Calculated properties

At the PBE+U level, Li2Cr3NbO8 in Cc, monoclinic shows a net moment of 0.00 μB/atom.

According to BLYP, Mn2OSe in R-3m, rhombohedral has a net moment of 0.00 μB/atom.